Computed values

Compound, Symmetry, System, Theory, Remark, Result
tetragonal TiSrO₃, No. 140, "Nb_Ti–Mg_Ti, charge -1, atom: Nb with 6 O at 1.90 to 2.01 Å, part of the defect", PBEsol ΔSCF on r2SCAN geometries, "such values missed their lab check, which had only other elements", core-level Nb 3d binding-energy shift (relative to Nb on Ti's site at charge +1) -0.07 eV
2H-MoS₂, No. 194, "V_S–Nb_Mo, 2H polytype, at the measured lattice, charge -1, atom: Nb with 5 S at 2.41 to 2.43 Å and 2 Mo at 3.09 Å, part of the defect", PBEsol ΔSCF on r2SCAN geometries, "such values missed their lab check, which had only other elements", core-level Nb 3d binding-energy shift (relative to Nb on Mo's site at charge -1) 0.03 eV